DFT results

HfSSe in #156, +1.5% biaxial strain in (0001), no Poisson relaxation by PBE+D3(BJ) => energy relative to the unstrained cell 4.082 meV/atom, mean in-plane stress, positive in tension 2.229 GPa
In3B5Sb8 in #156 by revPBE+D3(BJ) => density of states within about 0.4 eV of the Fermi level 0.381 states/eV per atom
Ag2CuAl in #15 by EAM (force field) => volume 15.8 Å³ per atom
marcasite-type iron diselenide by LDA => bulk modulus 150 GPa; vs measured: bulk modulus = 121.6 GPa (marcasite type (ferroselite), single crystal, 298 K, second-order Birch-Murnaghan fit to 46 GPa, X-ray diffraction under pressure)
Ni3Fe in Fm-3m by r2SCAN+rVV10 (remark: doubtful: it includes the strain energy of another functional's geometry) => formation energy 0.02 eV per atom
LiNbO3-type magnesium titanate in #161 by HSE06 => calculated band gap 5.15 eV; vs measured: MgTiO3 (geikielite, R-3): band gap = 3.7 eV
LuAgV4O12 in #2, +1% equibiaxial strain in (001) by MACE-MPA-0 (machine-learned potential) => energy relative to the unstrained cell 1.010 meV/atom, mean in-plane stress, positive in tension 1.013 GPa
Sr2FeO3Cl in #129, [110] axis strained uniaxially by +1.5% by PBEsol => mean transverse strain -0.416 %